Calculated properties

r2SCAN+rVV10 gives Al(NMe2)3 adsorbed on bare monoclinic HfO2(-111) (coverage 0.76 × 10¹⁴ cm⁻², molecular state) an adsorbate charge state from Bader charge analysis (net charge, electron gain negative) of 0.20 e and a change in vacuum level on adsorption of -0.42 eV.
LAK on r2SCAN geometries predicts that an O atom (bonded to 2 In and 1 Ga at 1.84 to 2.30 Å) in amorphous indium gallium zinc oxide with an atomic ratio of In:Ga:Zn = 2:2:1 (defect-free quenched configuration #1) (remark: such values missed their lab check; a learned potential made the glass) has a ¹⁷O NMR quadrupolar coupling parameter C_Q of 4.86 MHz.
r2SCAN on r2SCAN+rVV10 geometries gives a C atom (in C2H5; bonded to 3 H and C) of reacted ZnEt2 (split into C2H5Zn (on As) and C2H5 (on Ga)) on bare (110) face of GaAs (surface coverage 0.74 nm⁻²) (remark: other products may be lower) a Bader atomic charge q(C) in the electronic ground state of 0.05 e, a final-state partial charge on C from Bader analysis, including the charge of the core hole of -1.10 e and an increase in the adsorbate's Bader electron population with the core hole (an overestimate of the charge transfer) of 0.23.
optB88-vdW//rev-vdW-DF2 gives the surface reaction SiH(CH₃)₂_ads → SiHCH₃_ads + CH₃_ads over Mo(110) (remark: the same calculation in rev-vdW-DF2 missed its lab check) a forward activation barrier from the adsorbed reactant of 0.52 eV.
LAK on r2SCAN geometries predicts that an In atom (bonded to 5 O; 3.35 Å from the defect) at interstitial H (charge -1; as a hydroxyl; nearest metals Ga at 2.7 Å, In at 2.8 Å, In at 2.8 Å, Zn at 2.9 Å and In at 2.9 Å) in amorphous InGaZnO₄ (a-InGaZnO₄) (remark: such values missed their lab check, which had only other elements; a learned potential made the glass; it may ionize in a larger cell; metals trap two of the electrons, and in HSE06 such forms are almost never as stable as charge +1) has a C_Q(¹¹⁵In) of -237 MHz.
r2SCAN + Landauer transport predicts that zinc at a Σ5 coincidence-site-lattice symmetric tilt boundary in fcc Cu, (210) plane and [001] tilt axis (substitutional at Cu site, 7.0 solute atoms/nm²) (remark: this method missed its lab check on pure metals' clean boundaries; may not be converged) has a solute-induced increase in specific grain boundary resistance of -0.003 fΩ m², an area-specific resistance of 0.138 fΩ m², a mean electron reflection probability of 13.8 % and an area-normalized Landauer conductance of 0.9975 ×10¹⁵ S/m².
LAK gives S-phase Al₂CuMg (remark: not checked against measurements) an areal ballistic conductance for transport normal to the (111) plane of 0.652 ×10¹⁵ S/m² and a mean ballistic G/A, averaged over all planes of 0.616 ×10¹⁵ S/m².
PBE0-D3(BJ)/SMD//B3LYP-D4 with no outer waters and a literature proton hydration energy predicts that the acid ionization of [Cr(C₂H₃N₃)(H₂O)₅]³⁺ in water to H⁺ and the conjugate base [Cr(C₂H₃N₃)(OH)(H₂O)₄]²⁺ (ligand, in any protonation state: 1,2,4-triazole) (remark: the same calculation in ωB97M-V/SMD missed its lab check; the method's mean absolute error on like measurements is 4.1 log units) has an acid dissociation constant (pKa) at 25 °C of -2.4.
DFT-r2SCAN predicts that substitutional Y solute on the Ru site at the (0001) growth fault (I1) in hexagonal Ru [#194] (remark: not checked against measurements; the reference site may not be converged) has a segregation energy at the site closest to the fault plane (negative = bound) of -0.661 eV.
optB88-vdW//rev-vdW-DF2 gives AlH(N(CH3)2)2 adsorbed on Al-terminated Al3Ta(110) (remark: the same calculation in rev-vdW-DF2 missed its lab check) a ΔE_ads (negative for stable adsorption) of -3.01 eV and a ΔE_form (ref. Al(s), CH₄(g), NH₃(g), H₂(g)) of 0.37 eV.
rev-vdW-DF2//r2SCAN+rVV10 gives the reaction H2(g) → H* + H* (dissociative adsorption; H goes to the In adatom and H to the In rest atom) at an adatom and the nearest rest atom (bare In and bare In) on clean (2×2)-reconstructed InN(0001) with indium adatoms (surface supercell of 1.30 nm²) (remark: not checked against measurements; its electronic state is in doubt) a ΔE_ads before reaction (negative if bound) of -0.07 eV.
DFT-r2SCAN gives a neutral molybdenum vacancy in orthorhombic molybdenum nitride MoN [#62] (with pure molybdenum as the reservoir for the removed atom) (remark: not checked against measurements; the defect's cell may have distorted, which slightly raises its energy) a formation energy E_f of 0.98 eV.
ωB97M-V/SMD//B3LYP-D4 with 12 explicit outer waters predicts that F⁻ coordination to aqueous [FeF₂(H₂O)₄] forming [FeF₃(H₂O)₃]⁻ with loss of H₂O (remark: this method missed its lab check; the method's mean absolute error on like measurements is 1.8 log units) has a log₁₀ K_bind (25 °C) of -1.2 and a ΔrG° at 25 °C of 6.6 kJ/mol.
RPBE//rev-vdW-DF2 gives SiHOH_ads → SiOH_ads + H_ads on silicon-terminated Mo₅Si₃(110) (remark: not checked against measurements) a ΔE of reaction with adsorbates at infinite separation of -0.28 eV.
RPBE predicts that the (0001) twin boundary in WC-type TaN (remark: not checked against measurements) has a grain boundary energy of 0.312 J/m^2.
RPBE predicts that an individual Pt atom on the (110) surface of Ni (remark: the same calculation in r2SCAN+rVV10 missed its lab check on metal adatoms) has an energy of adsorption from the free atom (negative for stable adsorption) of -4.982 eV.
HSE06 on r2SCAN geometries predicts that a Ga atom (neighbours O at 1.82, 1.84, 1.89 and 1.91 Å; H at 1.79 Å; nearest metal Ga at 3.05 Å; 1.79 Å from the defect) at interstitial H (charge 0; as H on metal; nearest metals Ga at 1.8 Å, Ga at 2.5 Å, Ga at 2.5 Å, Ga at 2.8 Å and Ga at 3.0 Å) in amorphous Ga₂O₃ (a-Ga₂O₃) (remark: a learned potential made the glass; this method's Ga and In couplings were 30 to 70% too small in two measured radicals; the isotropic part lacks core polarization; this form is never the stable one in HSE06) has an isotropic average Tr(A)/3 of the ⁶⁹Ga hyperfine tensor of -210 MHz, a smallest-magnitude principal value of the ⁶⁹Ga hyperfine tensor of -176 MHz, a ⁶⁹Ga hyperfine tensor eigenvalue of second-largest magnitude of -224 MHz and a ⁶⁹Ga hyperfine tensor eigenvalue of greatest magnitude of -230 MHz.
LAK on r2SCAN geometries gives an O vacancy holding one H (charge 0; as H on metal; the missing O was bonded to 1 In, 2 Ga and 1 Zn; nearest metals In at 1.8 Å, Ga at 2.0 Å, Zn at 2.2 Å, Ga at 2.5 Å and Ga at 3.5 Å) in amorphous indium gallium zinc oxide with an atomic ratio of In:Ga:Zn = 3:2:1 (remark: not checked against measurements; a learned potential made the glass; it may ionize in a larger cell; this form is never the stable one in HSE06) an rms width of the whole ESR spectrum from In, Ga and H hyperfine coupling of 136.4 mT, an rms EPR linewidth ΔB_rms (whole pattern, In, Ga and H hyperfine structure, top-contributing nucleus left out) of 52.8 mT and a spin participation ratio (as a fraction of a cell of about 170 atoms) of 0.053.
r2SCAN with semicore states predicts that a Ga atom (bonded to 5 O at 1.86 to 2.23 Å) in amorphous indium gallium zinc oxide with an atomic ratio of In:Ga:Zn = 1:3:2 (defect-free quenched configuration #5) (remark: such values missed their lab check; a learned potential made the glass) has a NQCC C_Q for Ga-71 of -14.9 MHz.
r2SCAN+rVV10 gives the reaction GeH4(g) + Cl* → GeH3* + HCl(g) (exchange with a surface group; the two bonds swap partners) at a surface Si atom that is rebonded to a step on stepped Si(001)-2x1:Cl surface, SB steps, rebonded edge structure (surface supercell of 4.73 nm²) (remark: not checked against measurements) an activation barrier relative to the adsorbed state of 1.79 eV, an energy of the transition state above the separated reactants of 1.54 eV, a reverse activation barrier measured from the adsorbed final state of 1.11 eV and a maximum uphill energy along the full pathway through desorption, from any state to any later one of 1.79 eV.
PBEsol (partly with r2SCAN force constants) + T-matrix and Boltzmann transport predicts that carbon-site chlorine in 3C-SiC [#216] (defect charge +3, concentration 1e20 cm⁻³, carrier-phonon scattering not included) (remark: the same calculation in r2SCAN missed its lab check on dopants that give free carriers; from a small supercell, whose images affect the defect strongly) has an average phonon-defect relaxation rate 1/τ at 2 THz, mass mismatch only of 0.055 ns⁻¹, an average phonon-defect relaxation rate 1/τ at 3 THz, mass mismatch only of 0.32 ns⁻¹, an average phonon-defect relaxation rate 1/τ at 4 THz, mass mismatch only of 1.2 ns⁻¹, an average phonon-defect relaxation rate 1/τ at 6 THz, mass mismatch only of 12 ns⁻¹, an average phonon-defect relaxation rate 1/τ at 8 THz, mass mismatch only of 45 ns⁻¹ and an average phonon-defect relaxation rate 1/τ at 12 THz, mass mismatch only of 20 ns⁻¹.
rev-vdW-DF2 gives NH adsorbed on Hf/N-terminated HfN(100) (remark: this method missed its lab check; the program warned about an electronic state) a formation energy w.r.t. NH₃(g) + H₂(g) of -0.12 eV.
HISS gives a stack of SiO2 on Si0.75Ge0.25(001) strained to Si (interface 2) (remark: one small model of the interface; the alloy is an ordered stand-in; the same calculation in HSE06 missed its lab check) a height of the Si₀.₇₅Ge₀.₂₅ valence band maximum above that of amorphous SiO₂ of 4.90 eV and a conduction-band discontinuity ΔEc, amorphous SiO₂ minus Si₀.₇₅Ge₀.₂₅ of 2.47 eV.
r2SCAN+rVV10 gives the removal of one surface atom as InCl(g) on pristine InP(110) after adsorption of 4.1 HCl/nm² (cell area 1.47 nm²) (remark: not checked against measurements; an upper bound) a removal energy of the most easily removed site found, with surface species providing any ligands of 3.54 eV.